First-principles data

Formula; Symmetry; Case; Theory; Remark; Result
hexagonal BiCu2; P6_3/mmc, no. 194; in the Cu2In lattice; MS-PBEl; -; electronic DOS in a window of about ±0.2 eV centered on the Fermi energy 0.331 states/eV per atom
TaTiSi; P4/nmm; -; r2SCAN; -; electronic DOS in a window of about ±0.2 eV centered on the Fermi energy 0.506 states/eV per atom
tetragonal Co8WNb; P4/m, no. 83; -; PBEsol; -; "electronic DOS in a window of about ±0.2 eV centered on the Fermi energy 1.329 states/eV per atom; spin polarization near the Fermi level -23.95 %; maximum atom-resolved spin moment 0.971 Bohr magnetons"
tetragonal Al5Zn3Sr2; P-4m2, no. 115; -3% biaxial strain parallel to (110); PBEsol; doubtful; electronic DOS in a window of about ±0.2 eV centered on the Fermi energy 0.341 states/eV per atom